RPBE//r2SCAN+rVV10 gives H-passivated 4H-SiC(000-1), one H on each outermost C, after 24.4 O per nm² have been taken up (periodic surface cell, 0.98 nm² in area) (remark: a rebuilt layer, which a real surface needn't reach; on the hexagonally stacked one of this polytype's two terraces; r2SCAN+rVV10 missed its lab check on level shifts) a vacuum level shift relative to the unmodified surface, referenced to the electrostatic potential deep in the slab of 0.95 eV.

r2SCAN+rVV10 gives a Si atom (bonded to F and 3 C) of intact adsorbed SiMe3F on amorphous HfO2 with 6.7 OH per nm² (coverage 0.84 per nm²) (remark: one small patch, and a learned potential made the glass) a length of the Si–F bond of 1.65 Å, a minimum bond distance r_min(Si–C) of 1.85 Å, a maximum bond distance r_max(Si–C) of 1.86 Å and a vertical position with respect to the top non-H surface atom prior to adsorption of 0.0 Å.

r2SCAN on PBEsol geometries predicts that sulfur atoms randomly occupying silicon lattice sites in nickel monosilicide [Pnma] (12% of Si sites, equivalent to 6.2 per 100 total lattice sites) has a Fermi-level DOS per atom of 0.33 states/(eV atom).

RPBE on r2SCAN geometries gives vacancy-mediated migration of Cu in Ru2Al3 intermetallic [I4/mmm] (Ru-site species + V_Ru pair, chemical-potential range cut off by elemental precipitation or spontaneous vacancies, stability against other compounds not imposed) (remark: the same calculation in r2SCAN missed its lab check; an upper bound; diffusion in real samples may be far faster) an activation energy of diffusion with equilibrium vacancies, Ru-rich of 5.08 eV and an activation energy of diffusion with equilibrium vacancies, Al-rich of 3.39 eV.

r2SCAN ΔSCF on r2SCAN+rVV10 geometries predicts that a Cl atom (bonded to Nb; Cl-Nb 2.37 Å) of intact adsorbed NbCl5 on clean α-Al2O3(0001) slab (adsorbed at an areal density of 0.73/nm²) (remark: its lab check passed, but had no case like this; at best metastable, as a reacted form is lower; less sure, as electrons probably drifted into a level that the hole pulls down) has a BE(Cl 2p3/2) relative to E_vac of the surface prior to adsorption (single-line experimental calibration) of 203.35 eV.

HSE06 gives Si on S's site in Zn4SeS3 [P-43m] (an ordered alloy) a ZPL (h⁺ capture at q = -1) of 1.75 eV, a relaxation energy for hole capture in charge state -1 of 0.46 eV, a ⟨ħω⟩ (h⁺ capture, initial q = -1) of 23 meV, a lower limit of the Huang-Rhys parameter for hole capture at q = -1 of 20.1, a classical activation barrier to radiationless hole capture at a centre of charge -1 of 0.91 eV and a luminescence band maximum for radiative capture of a hole by the defect with charge -1 of 1.29 eV.

BEEF-vdW on rev-vdW-DF2 geometries gives an ordered monolayer of the amine C10H6F17N (R-NH2 → RNH2*, R = 1H,1H,2H,2H-perfluorodecyl) on clean cobalt (0001) surface (3.17 molecules per square nanometre, with 1 in the computational cell) (remark: not checked against measurements; uncertain by about 0.2 μB) a Δμ_spin of the ferromagnetic slab (coated − uncoated) of -0.3 μB per molecule.

r2SCAN+rVV10//rev-vdW-DF2 predicts that the reaction acac* → CH3C(O)CHC(CH2)O* + H* on Al/Cu-terminated η2-CuAl(001) (axes b < c < a) (acac: acetylacetonate) (remark: the same calculation in rev-vdW-DF2 missed its lab check) has a forward barrier E_a,fwd, referenced to the adsorbed reactant of 0.93 eV.